Mo (space group Im-3m), Al_Mo-O_i pair, 2.57 Å pair in a 108-site cell, 2 host atoms common to both first shells, O–Mo coordination number 5 by DFT (r2SCAN) => shortest O-Mo interatomic distance 1.94 angstrom